Calculated properties

| Compound | Symmetry | Case | Theory | EA [eV] |
|---|---|---|---|---|
| Tl2CaBr4(100) | C2/m, monoclinic | 18.3 Å slab | DFT-PBEsol | 2.91 |
| Zn3CdS2Te2(11-20) | P3m1, trigonal | 6.2 Å slab | DFT-PBEsol | 3.68 |
| zinc metatitanate(110) | Cmc21, orthorhombic | 11.8 Å slab | r²SCAN+rVV10 | 4.32 |
| GaCaLiF6(11-20) | P312, trigonal | 5.1 Å slab | PBEsol+D3(BJ) | 2.91 |